Calculations on the (100) face of tetragonal NbTlNa2O4 (I-42m) (d_slab = 14.7 Å) with DFT (PBEsol) yield an average nearest-neighbor distance of 2.066 Å, a film thickness (nucleus to nucleus) of 13.67 Å and a minimum nearest-neighbour distance of 1.816 Å.
With DFT (r2SCAN), we obtain for the (001) face of tetragonal YLa4Se5 (I4/m) (d_slab = 6.0 Å) an average nearest-neighbor distance of 2.969 Å, a film thickness (nucleus to nucleus) of 3.497 Å and a minimum nearest-neighbour distance of 2.860 Å.
Calculations on the (010) surface of Hf2ZrTiN2 (Amm2) (15.0 Å film) with DFT (r2SCAN) yield an average nearest-neighbor distance of 2.160 Å, a film thickness (nucleus to nucleus) of 14.06 Å and a minimum nearest-neighbour distance of 2.078 Å.
Calculations on the (11-20) face of hexagonal AuCaAs (P6_3mc) (d_slab = 4.4 Å) with DFT (PBEsol) yield an average nearest-neighbor distance of 2.651 Å, a film thickness (nucleus to nucleus) of 2.419 Å and a minimum nearest-neighbour distance of 2.535 Å.
With hybrid DFT (HSE06), we obtain for the (110) face of orthorhombic HgCaSrAs2 (Cmc2_1) (d_slab = 12.7 Å) an average nearest-neighbor distance of 2.796 Å, a film thickness (nucleus to nucleus) of 11.91 Å and a minimum nearest-neighbour distance of 2.597 Å.
Calculations on the (110) face of tetragonal Al3Co4Fe (P4/mmm) (d_slab = 6.0 Å) with DFT (PBEsol) yield an average nearest-neighbor distance of 2.393 Å, a film thickness (nucleus to nucleus) of 4.227 Å and a minimum nearest-neighbour distance of 2.336 Å.
Calculations on the (100) face of monoclinic Al4Ni2Co (C2/m) (d_slab = 8.7 Å) with DFT (r2SCAN) yield an average nearest-neighbor distance of 2.396 Å, a film thickness (nucleus to nucleus) of 7.755 Å and a minimum nearest-neighbour distance of 2.367 Å.
With DFT (PBEsol), we obtain for a (110) film of Zr3Fe2Cu (about 9 Å thick, with Au for the outermost Cu) an average nearest-neighbor distance of 2.614 Å, a thickness t measured between outermost atomic centres of 6.845 Å and a nearest-neighbor distance between a substituted site and the rest of the film of 2.793 Å.
With hybrid DFT (HSE06), we obtain for the (11-20) surface of CsLaSTe (R3m) (11.2 Å film) an average nearest-neighbor distance of 3.052 Å, a film thickness (nucleus to nucleus) of 10.04 Å and a minimum nearest-neighbour distance of 2.737 Å.
With DFT (r2SCAN), we obtain for the (110) face of tetragonal ZnCa4Sr3 (P4/mmm) (d_slab = 5.5 Å) an average nearest-neighbor distance of 3.619 Å, a film thickness (nucleus to nucleus) of 3.051 Å and a minimum nearest-neighbour distance of 3.015 Å.
With DFT (r2SCAN), we obtain for the (11-20) face of rhombohedral TlAgO2 (R-3m) (d_slab = 3.4 Å) an average nearest-neighbor distance of 2.058 Å, a film thickness (nucleus to nucleus) of 1.746 Å and a minimum nearest-neighbour distance of 2.055 Å.